Computed values

Q: What does r2SCAN meta-GGA give for K2LiAlH6 (Fm-3m)?
A: The volume per atom is 11.8 Å³ per atom.